cubic Au2Al (space group Fm-3m), (110)-oriented surface, 12.7 Å slab | PBEsol | work function 4.80 eV
Ti2SiAsTe2, neutral Te vacancy (VTe) in a sheet, 24-atom supercell | LDA (remark: doubtful) | work function 4.63 eV
trigonal Mg2HfPt3 (space group P-3m1), (10-10)-oriented surface, 3.9 Å slab | mBEEF (remark: doubtful) | work function 3.80 eV
orthorhombic Co3Si (space group Cmcm), (010)-oriented surface, 7.3 Å slab | PBEsol | work function 4.92 eV
orthorhombic La2GaTe (space group Cmcm), (001)-oriented surface, 17.4 Å slab | r2SCAN | work function 2.75 eV
RhPt3In (space group Cmcm), (001) surface, 5.9 Å film | r2SCAN+D3(BJ)-ATM | work function 5.12 eV
tetragonal CaZn4Al2 (space group I4/mmm), (101)-oriented surface, 4.1 Å slab | vdW-DF3-opt2 (remark: doubtful) | work function 4.62 eV
rhombohedral Co3Ga2Al2 (space group R-3m), (0001)-oriented surface, 19.2 Å slab | LDA | work function 5.06 eV
monoclinic Zr2IrZn (space group P21/m), (010)-oriented surface, 6.5 Å slab | r2SCAN | work function 3.93 eV
trigonal FeCo4Ni (space group P3m1), (11-20)-oriented surface, 7.4 Å slab | r2SCAN | work function 4.30 eV
monoclinic Y3FeAg (space group P21/m), (010)-oriented surface, 5.7 Å slab | r2SCAN | work function 2.87 eV
monoclinic Ag4Zn (space group C2/m), (100)-oriented surface, 9.5 Å slab | HSEsol | work function 3.99 eV
MnAu2Zn, (110) film, about 9 Å thick, with Ag for the outermost Au | AM05 | work function 4.27 eV
trigonal Ag5Cu4 (space group P-3m1), (10-10)-oriented surface, 9.6 Å slab | GAM | work function 4.11 eV
NbPt6Ni2 (space group C2/m), (100) surface, 5.5 Å film | HSE12s | work function 4.94 eV
tetragonal Zr4MnRh3 (space group P4/mmm), (110)-oriented surface, 11.4 Å slab | PBEsol | work function 4.04 eV
orthorhombic IrRh (space group Pmmn), (110)-oriented surface, 8.8 Å slab | LDA | work function 5.71 eV
BaInP, thin film exposing the (100) face, thickness: approx. 8 Å, indexing: ordered cell | r2SCAN | work function 3.20 eV
PtNi2Cu3 (space group R-3m), (0001) surface, 6.3 Å film | r2SCAN+rVV10 | work function 5.06 eV
Ba5Ca (space group Amm2), (010) surface, 6.4 Å film | r2SCAN+SOC | work function 2.38 eV
cubic NbRhCuIn (space group F-43m), (110)-oriented surface, 8.9 Å slab | r2SCAN | work function 4.37 eV
monoclinic Y3Ge2Si2 (space group C2/m), (001)-oriented surface, 13.4 Å slab | HSE06 | work function 2.92 eV
LaNi3Zn2, thin film exposing the (110) face, thickness: approx. 12 Å, indexing: ordered cell | r2SCAN | work function 3.56 eV
orthorhombic Nb5Al (space group Cmmm), (010)-oriented surface, 6.8 Å slab | r2SCAN+SOC | work function 4.81 eV
cubic AuInSb (space group F-43m), (110)-oriented surface, 7.1 Å slab | LDA (remark: doubtful) | work function 4.72 eV
Nb4MoGe3 (space group I4/mcm), (101) surface, 9.0 Å film | HSE06 | work function 4.10 eV
LaCuZnGa2 (space group I-4m2), (100) surface, 8.5 Å film | r2SCAN+SOC | work function 3.65 eV
tetragonal Co3Pd (space group I4/mmm), (100)-oriented surface, 7.2 Å slab | r2SCAN+rVV10 | work function 4.63 eV
MgTi2Ir2, thin film exposing the (101) face, thickness: approx. 11 Å, indexing: ordered cell | PBEsol | work function 3.85 eV
hexagonal LaScCu4 (space group P6/mmm), (10-10)-oriented surface, 11.0 Å slab | r2SCAN+rVV10 | work function 4.13 eV
tetragonal Ba2CaReO6 (space group I4/m), (100)-oriented surface, 11.8 Å slab | PBEsol | work function 2.75 eV
rhombohedral YAgAl4Ge2 (space group R-3m), (10-10)-oriented surface, 3.6 Å slab | LDA | work function 4.22 eV